First-principles data

zinc-blende GeSi in F4̄3m, H at an interstitial site (Hᵢ) | DFT-r2SCAN (remark: may include the filling of a band) | binding energy of an extra hydrogen atom to the host lattice -1.71 eV
Ni4B3 in C2/c, interstitial H | DFT-r2SCAN | binding energy of an extra hydrogen atom to the host lattice -0.55 eV | excess volume of the cell with one added H atom over the pristine cell 1.9 Å³ | change in the cell's net magnetic moment due to a single hydrogen interstitial 0.00 μB
Tm3Al4 in Cmcm, interstitial H | DFT-r2SCAN (remark: 4f moments left out) | binding energy of an extra hydrogen atom to the host lattice 0.83 eV | excess volume of the cell with one added H atom over the pristine cell -1.3 Å³ | change in the cell's net magnetic moment due to a single hydrogen interstitial 0.00 μB
monoclinic ScMg₁₁Cd in C2/m, H at an interstitial site (Hᵢ) | DFT-r2SCAN | binding energy of an extra hydrogen atom to the host lattice 0.18 eV | excess volume of the cell with one added H atom over the pristine cell 1.0 Å³ | change in the cell's net magnetic moment due to a single hydrogen interstitial 0.00 μB
hexagonal Mg₅Hg₃ in P6₃/mcm, H at an interstitial site (Hᵢ) | DFT-r2SCAN | binding energy of an extra hydrogen atom to the host lattice -0.07 eV | excess volume of the cell with one added H atom over the pristine cell 3.1 Å³ | change in the cell's net magnetic moment due to a single hydrogen interstitial 0.00 μB
Ti4TaN4 in I4/m, interstitial H | DFT-r2SCAN | binding energy of an extra hydrogen atom to the host lattice 0.48 eV | excess volume of the cell with one added H atom over the pristine cell 0.1 Å³ | change in the cell's net magnetic moment due to a single hydrogen interstitial 0.00 μB
monoclinic LaMg₆Sn₂ in C2/m, H at an interstitial site (Hᵢ) | DFT-r2SCAN | binding energy of an extra hydrogen atom to the host lattice 0.06 eV | excess volume of the cell with one added H atom over the pristine cell 6.2 Å³
HfTa2C2 in Immm, interstitial H | DFT-r2SCAN | binding energy of an extra hydrogen atom to the host lattice 0.30 eV | excess volume of the cell with one added H atom over the pristine cell 0.1 Å³ | change in the cell's net magnetic moment due to a single hydrogen interstitial 0.00 μB
L12 Ni3Ge in Pm-3m, interstitial H | DFT-r2SCAN | binding energy of an extra hydrogen atom to the host lattice 0.23 eV | excess volume of the cell with one added H atom over the pristine cell 2.1 Å³ | change in the cell's net magnetic moment due to a single hydrogen interstitial -1.08 μB
orthorhombic La₄Ni₃Rh in Pmm2, H at an interstitial site (Hᵢ) | DFT-r2SCAN | binding energy of an extra hydrogen atom to the host lattice 0.58 eV | excess volume of the cell with one added H atom over the pristine cell 7.1 Å³ | change in the cell's net magnetic moment due to a single hydrogen interstitial 0.00 μB
orthorhombic TbAgGa₂ in Cmcm, H at an interstitial site (Hᵢ) | DFT-r2SCAN (remark: 4f moments left out) | binding energy of an extra hydrogen atom to the host lattice -0.27 eV | excess volume of the cell with one added H atom over the pristine cell 4.3 Å³ | change in the cell's net magnetic moment due to a single hydrogen interstitial 0.00 μB
Li2Mg6Al in Fmmm, interstitial H | DFT-r2SCAN | binding energy of an extra hydrogen atom to the host lattice -0.13 eV | excess volume of the cell with one added H atom over the pristine cell 11.4 Å³ | change in the cell's net magnetic moment due to a single hydrogen interstitial 0.00 μB
tetragonal NbPd₄Pt₄ in I4/mmm, H at an interstitial site (Hᵢ) | DFT-r2SCAN | binding energy of an extra hydrogen atom to the host lattice -0.13 eV | excess volume of the cell with one added H atom over the pristine cell 3.6 Å³ | change in the cell's net magnetic moment due to a single hydrogen interstitial 0.00 μB
Nb5N6 in P63/mcm, interstitial H | DFT-r2SCAN | binding energy of an extra hydrogen atom to the host lattice -0.62 eV | excess volume of the cell with one added H atom over the pristine cell 2.3 Å³ | change in the cell's net magnetic moment due to a single hydrogen interstitial 0.00 μB
tetragonal W₃Mo₄ in I4/mmm, H at an interstitial site (Hᵢ) | DFT-r2SCAN | binding energy of an extra hydrogen atom to the host lattice -0.64 eV | excess volume of the cell with one added H atom over the pristine cell 3.1 Å³ | change in the cell's net magnetic moment due to a single hydrogen interstitial 0.00 μB
hexagonal HoPtIn in P6̄2m, H at an interstitial site (Hᵢ) | DFT-r2SCAN (remark: 4f moments left out) | binding energy of an extra hydrogen atom to the host lattice 0.37 eV | excess volume of the cell with one added H atom over the pristine cell 3.1 Å³ | change in the cell's net magnetic moment due to a single hydrogen interstitial 0.00 μB
trigonal HgBiAs in P3m1, H at an interstitial site (Hᵢ) | r²SCAN+rVV10 | binding energy of an extra hydrogen atom to the host lattice -0.64 eV | excess volume of the cell with one added H atom over the pristine cell 6.7 Å³ | change in the cell's net magnetic moment due to a single hydrogen interstitial 0.00 μB
orthorhombic MnCuAs in Pnma, H at an interstitial site (Hᵢ) | DFT-r2SCAN (remark: may include the filling of a band) | binding energy of an extra hydrogen atom to the host lattice -1.24 eV
monoclinic Sc₅TiN₆ in C2/m, H at an interstitial site (Hᵢ) | revTPSS | binding energy of an extra hydrogen atom to the host lattice -1.66 eV | excess volume of the cell with one added H atom over the pristine cell 3.7 Å³ | change in the cell's net magnetic moment due to a single hydrogen interstitial 0.00 μB
hexagonal Gd₂PdAl₃ in P6₃/mmc, H at an interstitial site (Hᵢ) | DFT-r2SCAN | binding energy of an extra hydrogen atom to the host lattice -0.07 eV | excess volume of the cell with one added H atom over the pristine cell 3.6 Å³ | change in the cell's net magnetic moment due to a single hydrogen interstitial 0.45 μB
NbNi9Sn2 in P4/mmm, interstitial H | DFT-r2SCAN | binding energy of an extra hydrogen atom to the host lattice 0.15 eV | excess volume of the cell with one added H atom over the pristine cell 1.9 Å³ | change in the cell's net magnetic moment due to a single hydrogen interstitial 0.00 μB
tetragonal LaPd₂Ga₂ in P4/nmm, H at an interstitial site (Hᵢ) | DFT-r2SCAN | binding energy of an extra hydrogen atom to the host lattice 0.00 eV | excess volume of the cell with one added H atom over the pristine cell 2.7 Å³ | change in the cell's net magnetic moment due to a single hydrogen interstitial 0.00 μB
monoclinic HfZr₅C₆ in C2/m, H at an interstitial site (Hᵢ) | DFT-r2SCAN | binding energy of an extra hydrogen atom to the host lattice -0.57 eV | excess volume of the cell with one added H atom over the pristine cell 2.6 Å³ | change in the cell's net magnetic moment due to a single hydrogen interstitial 0.00 μB
TmPdGa in Pnma, interstitial H | DFT-r2SCAN (remark: 4f moments left out) | binding energy of an extra hydrogen atom to the host lattice 0.12 eV | excess volume of the cell with one added H atom over the pristine cell 3.1 Å³ | change in the cell's net magnetic moment due to a single hydrogen interstitial 0.00 μB
hexagonal Sc₁₀In₃Te₃ in P6̄2m, H at an interstitial site (Hᵢ) | r²SCAN+rVV10 | binding energy of an extra hydrogen atom to the host lattice 0.73 eV | excess volume of the cell with one added H atom over the pristine cell -2.0 Å³ | change in the cell's net magnetic moment due to a single hydrogen interstitial 0.00 μB
tetragonal TiPd₄In₃ in I4/mmm, H at an interstitial site (Hᵢ) | DFT-r2SCAN | binding energy of an extra hydrogen atom to the host lattice -0.55 eV | excess volume of the cell with one added H atom over the pristine cell 4.1 Å³ | change in the cell's net magnetic moment due to a single hydrogen interstitial 0.00 μB
ScNiGa5 in P4/mmm, interstitial H | DFT-r2SCAN | binding energy of an extra hydrogen atom to the host lattice -0.82 eV | excess volume of the cell with one added H atom over the pristine cell 2.8 Å³ | change in the cell's net magnetic moment due to a single hydrogen interstitial 0.00 μB
RbAg3Al2 in Cmcm, interstitial H | DFT-r2SCAN (remark: in a cell of 12 atoms) | binding energy of an extra hydrogen atom to the host lattice -0.24 eV | excess volume of the cell with one added H atom over the pristine cell 1.1 Å³
Cu2Zn in P-3m1, interstitial H | DFT-r2SCAN | binding energy of an extra hydrogen atom to the host lattice -0.34 eV | excess volume of the cell with one added H atom over the pristine cell 3.0 Å³ | change in the cell's net magnetic moment due to a single hydrogen interstitial 0.00 μB
Hg2CdSe3 in Cc, interstitial H | r²SCAN+rVV10 | binding energy of an extra hydrogen atom to the host lattice -0.91 eV | excess volume of the cell with one added H atom over the pristine cell 21.5 Å³ | change in the cell's net magnetic moment due to a single hydrogen interstitial 0.00 μB
Ti4C3N in Pm-3m, interstitial H | DFT-r2SCAN | binding energy of an extra hydrogen atom to the host lattice -1.35 eV | excess volume of the cell with one added H atom over the pristine cell 2.7 Å³ | change in the cell's net magnetic moment due to a single hydrogen interstitial 0.00 μB
monoclinic Ti₃Ni₇ in C2/m, H at an interstitial site (Hᵢ) | DFT-r2SCAN | binding energy of an extra hydrogen atom to the host lattice 0.01 eV | excess volume of the cell with one added H atom over the pristine cell 2.3 Å³ | change in the cell's net magnetic moment due to a single hydrogen interstitial 0.00 μB